slab model of the orthorhombic Pca21 HfO2 (111) surface (free-standing, 5 cation layers), polar axis c, with 1 × (O²⁻ added on the positive face and O²⁻ taken off on the negative face) per 45 Å² cell; r²SCAN+rVV10 (remark: not checked against measurements); mean cation Bader charge in cation layer 1 (counted from the polarization's positive face) 2.61 e; mean cation Bader charge in cation layer 2 (counted from the polarization's positive face) 2.66 e; mean cation Bader charge in cation layer 3 (counted from the polarization's positive face) 2.66 e; mean cation Bader charge in cation layer 4 (counted from the polarization's positive face) 2.66 e; mean cation Bader charge in cation layer 5 (counted from the polarization's positive face) 2.62 e